Calculated properties

[HSEsol] Ta2HfC (space group P6_3/mmc, hexagonal), at 15 GPa: calculated band gap = 0.00 eV
[DFT-r2SCAN] GaB3N2P2, 2D sheet, -1% uniaxial strain in its plane, at right angles to a shortest lattice vector: calculated band gap = 1.89 eV
[sX-LDA] Al2InAs3 (space group Cmc21), +0.75% uniaxial strain along [001]: calculated band gap = 1.55 eV
[DFT-HSE06] La3Ta2N5O2 (space group I4/mmm): calculated band gap = 1.26 eV
[evGW0@r2SCAN] LiN3 (space group R-3m): calculated band gap = 7.55 eV
[DFT (LDA)] C20H17ClN2O4 (space group P1, triclinic), at 4.5 GPa: calculated band gap = 2.86 eV
[MN12-SX] Ge2S3H2 (space group R-3, rhombohedral), -0.75% biaxial strain in the (0001) plane: calculated band gap = 3.18 eV
[N12] ZnSc2GeN4 (space group I-42m, tetragonal): calculated band gap = 2.33 eV
[r2SCAN50] MgCdZn2TeSe3 (space group Pm, monoclinic): calculated band gap = 3.75 eV
[evGW0@r2SCAN] Sc3GaAl4N8 (space group Cm, monoclinic): calculated band gap = 4.64 eV
[DFT-HSE06] RbAuSe (space group Cmcm, orthorhombic), +2% biaxial strain in the (001) plane, other dimensions held: calculated band gap = 2.67 eV
[GFN1-xTB (tight binding)] TaW3S5Se3 (space group Cm), -2% biaxial strain in the (100) plane: calculated band gap = 0.00 eV